Calculated properties

rock-salt indium nitride
functional: PBEsol
ΔHf: 0.2 eV atom⁻¹
experimental value: InN (P63mc): formation enthalpy -17 kJ/mol